Computed values

crystal & symmetry & theory & long-wavelength refractive index & high-frequency relative permittivity & refractive index at 589 nm & birefringence in the long-wavelength limit & optical anisotropy Δn (589 nm) & Abbe number V$_d$ \\
\hline
C$_6$H$_{12}$N$_2$O$_5$ & C2/c & r2SCAN+rVV10 shifted to the HSE06 gap & 1.58 & 2.48 & 1.59 & 0.083 & 0.087 & 67 \\
FeBiF$_6$ & R$\bar{3}$ & r2SCAN+U shifted to the HSE06 gap & 1.65 & 2.72 & 1.68 & 0.017 & 0.019 & 29 \\